First-principles data

r²SCAN predicts that anti-CdCl2-type Cs2O [#166] (under biaxial strain of +2.4% in the (0001) plane, other dimensions fixed) has a frequency of the lowest Γ-point optical mode (negative values denote imaginary frequencies) of 50.02 cm^-1, a mean electronic dielectric constant ε∞ of 3.943 and a zero-frequency electronic refractive index (directional average) of 1.986.